DFT results

monoclinic ScIn$_2$N$_3$ (space group Cc) by MACE-MPA-0 (machine-learned potential) → bulk modulus 114 GPa
CdMg2ZnSe2Te2 (space group Cmm2) by PBE → bulk modulus 41 GPa
cubic Al$_4$As$_3$P (space group P-43m) by GFN1-xTB (tight binding) → bulk modulus 69 GPa
triclinic ScAlBr$_4$Cl$_2$ (space group P-1) by PET-OMat-S (machine-learned potential) → bulk modulus 24 GPa
orthorhombic Ni$_3$PtPd$_2$Au$_2$ (space group Fmm2) by MACE-MPA-0 (machine-learned potential) → bulk modulus 157 GPa
orthorhombic Sn$_2$GeSiO$_8$ (space group Pmmm) by rigid-ion Morse (force field) → bulk modulus 254 GPa
monoclinic In$_3$GaSb$_3$N (space group Pm) by PET-OMat-S (machine-learned potential) → bulk modulus 44 GPa
MnNbBr6 (space group P-31m) by vdW-DF-C09 → bulk modulus 19 GPa
rhombohedral CdHgPCl (space group R3m) by PET-MAD-S 1.6+D3(BJ) (machine-learned potential) → bulk modulus 35 GPa
trigonal Al$_2$NP (space group P3m1) by BLYP → bulk modulus 97 GPa
Ge7Si5 (space group P3m1) by MACE-MPA-0 (machine-learned potential) → bulk modulus 79 GPa
orthorhombic V$_2$NbWO$_8$ (space group Imm2) by PET-OMat-S (machine-learned potential) (remark: doubtful: it relaxed to a cell whose proportions differ from the given one's by over 8%) → bulk modulus 201 GPa
tetragonal LuSiGeNbO$_8$ (space group I-4m2) by r2SCAN → bulk modulus 215 GPa
cubic FeRu$_3$ (space group Pm-3m) by PET-OMat-S (machine-learned potential) → bulk modulus 219 GPa
tetragonal PtAu (space group P4/mmm) by PET-OMAD-S (machine-learned potential) → bulk modulus 218 GPa
tetragonal Al$_4$Sb$_2$AsBi (space group I-42m) by PET-OMAD-S (machine-learned potential) → bulk modulus 51 GPa
cubic BAs (space group F-43m) by PET-OMAD-S (machine-learned potential) → bulk modulus 134 GPa [lab value: bulk modulus = 142 GPa (cubic, single crystal)]
orthorhombic Hg$_2$ZnTe$_3$ (space group Imm2) by Stillinger-Weber (force field) → bulk modulus 45 GPa
SnGe2N4 (space group P21/m) by SevenNet-l3i5 (machine-learned potential) → bulk modulus 146 GPa
La2Zn6Sn3 (space group P-62m) by PET-OMat-S (machine-learned potential) → bulk modulus 61 GPa
trigonal CdZnO$_2$ (space group P3m1) by SevenNet-l3i5 (machine-learned potential) → bulk modulus 110 GPa
monoclinic AuCu$_3$Sn$_4$ (space group C2/m) by PET-OMat-S (machine-learned potential) → bulk modulus 76 GPa
Li4ZnCd3P4 (space group P-43m) by PET-OMAD-S+D3(BJ) (machine-learned potential) → bulk modulus 71 GPa
monoclinic Al$_6$PSb$_5$ (space group Pm) by PET-OMat-S (machine-learned potential) → bulk modulus 52 GPa
cubic Ta$_6$SnPb (space group Pm-3) by PET-OMat-S (machine-learned potential) (remark: doubtful: the cell is unstable against strain in DFT) → bulk modulus 169 GPa
rhombohedral ScNbC$_2$ (space group R-3m) by PBE → bulk modulus 225 GPa
trigonal Hg$_8$Se$_3$STe$_4$ (space group P3m1) by Stillinger-Weber (force field) → bulk modulus 47 GPa
hexagonal Be$_5$Zr (space group P6/mmm) by PBE → bulk modulus 127 GPa
monoclinic In$_3$Ga$_3$Sb$_5$As (space group Cm) by PBEsol → bulk modulus 48 GPa
Cd₄SSeTe₂ (space group Cm) by MACE-MPA-0+D3(BJ) (machine-learned potential) → bulk modulus 44 GPa
orthorhombic EuAg$_3$Au$_2$ (space group Cmmm) by MACE-MPA-0 (machine-learned potential) → bulk modulus 71 GPa
orthorhombic TiSiO$_4$ (space group Cmmm) by PBEsol → bulk modulus 257 GPa